Computed values

Calculations on K2PdH6 (space group Fm-3m) with HSE06 yield a heat of formation of -0.28 eV atom⁻¹.

With PET-OMAD-S (machine-learned potential), we obtain for Ti10PdPt (space group C2/m) a modulus of rigidity (Hill average) of 23.67 GPa, a modulus of elasticity (Hill average) of 66.55 GPa, a Poisson's ratio from the Hill-averaged bulk and shear moduli of 0.406, a longitudinal acoustic velocity (polycrystalline average) of 4.697 km s⁻¹, a S-wave velocity of the polycrystalline material of 1.869 km s⁻¹ and a θ_D from the mean sound velocity of 250.5 K.

With PET-OMat-S (machine-learned potential), we obtain for PtNiPb2O6 (space group R3) a frequency of the lowest Γ-point optical mode (negative values denote imaginary frequencies) of 66.86 cm-1.

With LAK, we obtain for ZrScC4 (space group P6/mmm, #191) (fixed ZrScB4 cell) a computed energy band gap of 0.00 eV.